In4Pd2Sc3 [#174] by rMS-RPBEl => density of states within about 0.2 eV of the Fermi energy 0.341 states/eV per atom
CHf4O [#65] by MS-B86bl => density of states within about 0.2 eV of the Fermi energy 0.445 states/eV per atom
Co6TaTi [#107] by GAM (remark: doubtful) => density of states within about 0.2 eV of the Fermi energy 1.094 states/eV per atom, degree of spin polarisation around E_F -75.56 %, largest local magnetic moment (spin contribution) 1.430 μB
V2PdLi [P4/mmm] by PBEsol => density of states within about 0.2 eV of the Fermi energy 1.008 states/eV per atom